Calculated properties

At the HSE06 hybrid DFT level, RbCrF6 in R-3 (remark: doubtful; without LO-TO splitting) shows a highest-frequency Γ mode without LO–TO splitting of 681 cm⁻¹. At the HSE06+D3(BJ) level, monoclinic SnIrSe₄ in C2/m, monoclinic (remark: without LO-TO splitting) shows a highest-frequency Γ mode without LO–TO splitting of 231 cm⁻¹. At the HSE06 hybrid DFT level, orthorhombic Ga₂In₂N₃As in Pmm2, orthorhombic (remark: without LO-TO splitting) shows a highest-frequency Γ mode without LO–TO splitting of 573 cm⁻¹. According to PET-OMAD-S (machine-learned potential), rhombohedral KIO3 in R3m (remark: without LO-TO splitting) has a highest-frequency Γ mode without LO–TO splitting of 633 cm⁻¹. According to DFT (PBEsol), monoclinic Sb₄SSe₅ in C2/m, monoclinic (remark: without LO-TO splitting) has a highest-frequency Γ mode without LO–TO splitting of 204 cm⁻¹. At the DFT-LDA level, tetragonal In₂GaAs₂Sb in I4̄m2, tetragonal (remark: without LO-TO splitting) shows a highest-frequency Γ mode without LO–TO splitting of 239 cm⁻¹. At the r2SCAN meta-GGA level, rhombohedral Ga₃In₂NAs₄ in R3m, rhombohedral (remark: without LO-TO splitting) shows a highest-frequency Γ mode without LO–TO splitting of 580 cm⁻¹. According to DFT (PBEsol), trigonal Hg₃SSe₂ in P3m1, trigonal (uniaxial [112̄0] strain of -2.4%) (remark: without LO-TO splitting) has a highest-frequency Γ mode without LO–TO splitting of 268 cm⁻¹.